First-principles data

Q: What does DFT-HSE06 give for the (001) surface of MnAlSi [P4/nmm] (5.7 Å film) (remark: doubtful: it includes the strain energy of another functional's geometry)?
A: The surface energy σ is 1.35 J m⁻².

Q: What does HSEsol give for LaSeO3F [P-1, triclinic]?
A: The theoretical minimum direct band gap is 5.752 eV and the harmonic average of the effective mass of holes over crystal directions is 2.131 m₀.